Calculated properties

Within r²SCAN+rVV10, Re2SCl12 in P21/m is found to have a mean atomic volume of 25 Å3/atom.
Li4Sn3V5O16 in P1 was studied in r²SCAN+U, where its Sn 5s electron count per atom (filled states) equals 0.6, its tin 5s band centre (filled states only, valence band top at zero) equals -7.87 eV, its Sn 5p electron count per atom (filled states) equals 0.9, its tin 5p band centre (filled states only, valence band top at zero) equals -5.60 eV, its V 3d electron count per atom (filled states) equals 3.0 and its vanadium 3d band centre (filled states only, valence band top at zero) equals -2.48 eV.
OsOCl2 in Immm was studied in r²SCAN+rVV10, where its C44 equals 14.7 GPa, its C55 equals 28.3 GPa and its C66 equals 35.0 GPa.
Within r²SCAN+rVV10, La4AsP2Te in P2/m is found to have a La 5d contribution to N(E_F) in states per eV per La atom of 0.40, a La 4f contribution to N(E_F) in states per eV per La atom of 0.054, an As 4s contribution to N(E_F) in states per eV per As atom of 0.001, an As 4p contribution to N(E_F) in states per eV per As atom of 0.077, a P 3p contribution to N(E_F) in states per eV per P atom of 0.056 and a Te 5s contribution to N(E_F) in states per eV per Te atom of 0.001.
UO2(IO3)2 in P21/c was studied in r2SCAN, where its C46 equals -10.7 GPa.
AgInGa2Cl8 in P-3 was studied in r²SCAN+rVV10, where its nearest-neighbour bond length d(Ga–Cl) equals 2.18 Å, its nearest-neighbour bond length d(Ag–Cl) equals 2.71 Å and its nearest-neighbour bond length d(In–Cl) equals 3.59 Å.
Within r2SCAN, Sc2Mg2Ag2CdTl in P-4m2 is found to have a width of the photon-energy range with hyperbolic dispersion of 0.00 eV and a mean imaginary part of the interband dielectric function from 800 to 2500 nm of 33.
Ce3Pd20Si6 in Fm-3m was studied in r2SCAN, where its magnetic moment per atom equals 0.0 Bohr magnetons per atom.